Simulation summary

compound	symmetry	system	theory	remark	WF [eV]	experimental value
SrAs	P-62m, No. 189	(10-10) facet, thickness t = 7.1 Å	PBE	-	2.3	-
MoRu	P-6m2, No. 187	(11-20) facet, thickness t = 8.2 Å	PBEsol	-	4.3	-
IrNiGaBi	Pmn2_1, No. 31	(100) facet, thickness t = 7.8 Å	PBEsol	-	4.3	-
NbWTe4	Pmn2_1, No. 31	two-dimensional (2D) nanosheet, 1 monolayer	LDA	-	5.0	-
CuSnO2	P4mm, No. 99	two-dimensional (2D) nanosheet, 1 monolayer	PBE+D3(BJ)	-	5.1	-
ordered Ta0.5Nb0.5N	Imm2, No. 44	(100) facet, thickness t = 7.2 Å	LDA	-	4.7	-
LaAgAl3	I4mm	(100) surface, 13.1 Å film	PBE	-	3.9	-
NiCu2	Fm-3m, No. 225	(110) facet, thickness t = 9.4 Å	LDA	-	5.2	-
NbCoPb	F-43m, No. 216	(110) facet, thickness t = 10.6 Å	r²SCAN+rVV10	-	4.4	-
Mg4Ni3	C2/m, No. 12	(001) facet, thickness t = 10.7 Å	AM05	-	2.7	-
Pt2Ge3	Pnma, No. 62	(001) facet, thickness t = 9.3 Å	PBEsol	-	4.7	-
WN	P63mc	(10-10) surface, 10.0 Å film	r²SCAN+rVV10	-	4.9	WN (phase not stated): work function = 5 eV (capacitor top electrode material)
AgCuAl	I4mm, No. 107	(100) facet, thickness t = 7.9 Å	r²SCAN	-	4.1	-
PdNiSi2	P2_1/m, No. 11	(010) facet, thickness t = 5.1 Å	LDA	-	4.8	-
anti-NiAs-type niobium nitride	-	(10-10) facet, thickness t = 5.1 Å	r²SCAN+rVV10	-	3.7	NbN (phase not stated): work function = 3.92 eV
BiSbSTe2	-	As_Te (next to 3 Sb) in a sheet, 25% As-doped	SCAN	doubtful: the k-mesh, or the interpolation on it, may be too coarse	5.2	-
lutetium monoselenide	-	thin film exposing the (110) face, ~10 Å thick, outermost Lu replaced by Pb	PBEsol	-	3.2	-
dicobalt carbide	Pnnm, No. 58	(001) facet, thickness t = 5.7 Å	RPBE	-	4.4	-
fcc silver	-	(001) facet, thickness t = 6.1 Å	PBE	-	4.3	work function = 4.64 eV (fcc, single crystal, (001) face)
CoPd	-	thin film exposing the (100) face, approximately 8 Å thick, {110} in cubic notation, with copper replacing the outermost palladium	PBEsol	-	4.5	-
Ta2NbC3	P-3m1, No. 164	(10-10) facet, thickness t = 5.4 Å	PBEsol	-	4.3	-
Pd2Ni5	C2/m, No. 12	(100) facet, thickness t = 8.3 Å	LDA	-	5.2	-
RuNi2Al3	Cmmm, No. 65	(100) facet, thickness t = 6.1 Å	PBEsol	-	4.9	-
gold	-	thin film exposing the (111) face, thickness ≈ 12 Å	PBE	-	5.2	-
Hf2Ag	I4/mmm, No. 139	(001) facet, thickness t = 5.9 Å	PBE	-	3.8	-
HfNbCrN3	P3m1, No. 156	(11-20) facet, thickness t = 6.3 Å	r²SCAN	doubtful	3.5	-
Sc2O3	-	(0001) film, about 7 Å thick, with Se for the outermost O	PBEsol	-	4.8	-
AlGa2N3	P-3m1	(10-10) surface, 5.2 Å film	WC	-	5.2	-
Co2HfSi2	I4/mmm, No. 139	(100) facet, thickness t = 7.4 Å	RPBE	-	4.4	-
BaAl4	I4/mmm, No. 139	(100) facet, thickness t = 6.9 Å	PBE	-	3.6	-
cobalt monoboride	Pnma, No. 62	(100) facet, thickness t = 5.1 Å	PBE	-	4.4	-
FeCoNi2	Pmmm, No. 47	(110) facet, thickness t = 8.0 Å	PBEsol	-	5.1	-